According to RPBE, diffusion of the pair of substitutional Cl and a vacancy on Si sites along the (110) twin boundary in MnP-type NiSi (remark: not checked against measurements; a path might leave an antisite behind) has an energy barrier to migration along [001] of 1.84 eV, an energy barrier to migration along [1$\bar{1}$0] of 1.84 eV, an excess migration barrier over bulk for the easiest direction of 0.57 eV and a migration barrier in the easiest direction minus the bulk's, plus the segregation energy of -0.57 eV.
At the r2SCAN level, Ta diffusing interstitially in IrO$_2$ [P4$_2$/mnm, no. 136] (remark: not checked against measurements; a structure wasn't relaxed in its final electronic state) shows an activation energy for migration in the [001] direction of 0.77 eV, a 3D migration barrier of 1.15 eV and a transition-state solution energy of Ta, highest saddle, vs. elemental bulk Ta of 0.53 eV.
According to PBEsol on r2SCAN geometries, vacancy-mediated Ti diffusion in TaN [P$\bar{6}$2m, no. 189] (on Ta's site, paired with a vacancy of Ta) (remark: not checked against measurements; activation energies built on it missed their lab check) has a migration energy in the (001) plane of 3.92 eV, an upper limit on the migration energy for diffusion in all three dimensions of 4.13 eV and a highest saddle-point energy for solute jumps, relative to the most stable solute–vacancy pair of 2.91 eV.
At the PBEsol level, Mn diffusing interstitially in rhombohedral AlLaO$_3$ (path: the lowest for long-range travel along one line, charge 0) (remark: not checked against measurements) shows an E$_{mig}$ of 2.12 eV.